DFT results

| Compound | System | Functional | Remark | Result |
|---|---|---|---|---|
| a-InGaZnO4 at a low density of 4.75 g/cm³ | O atom (neighbours In at 2.08 Å (which has 4 O), In at 2.10 Å (5 O), In at 2.23 Å (5 O), In at 2.56 Å (6 O)), pristine structure from quench run 1, 1 eV line broadening, absolute energy scale set by the measured peak of ZnO | LAK with a full core hole on r2SCAN geometries | not checked against measurements; a learned potential made the glass | absolute height of the 1st of 4 peaks in the oxygen K-edge absorption spectrum 1.22 Mb; O K-edge XAS intensity at the top of peak 2 of 4 (as a cross section) 0.54 Mb; oxygen K-edge X-ray absorption cross section at peak 3 of 4 0.57 Mb; oxygen K-edge X-ray absorption cross section at peak 4 of 4 0.41 Mb |
| amorphous multicomponent oxide with In, Ga and Zn cations in a mole ratio of 4:2:3 | O atom (neighbours Zn at 2.00 Å (which has 4 O), Zn at 2.04 Å (4 O), Zn at 2.05 Å (4 O), In at 2.11 Å (4 O)), pristine structure from quench run 4, 1 eV line broadening, absolute energy scale set by the measured peak of ZnO | LAK with a full core hole on r2SCAN geometries | not checked against measurements; a learned potential made the glass | absolute height of the 1st of 3 peaks in the oxygen K-edge absorption spectrum 0.67 Mb; O K-edge XAS intensity at the top of peak 2 of 3 (as a cross section) 1.03 Mb; oxygen K-edge X-ray absorption cross section at peak 3 of 3 0.42 Mb |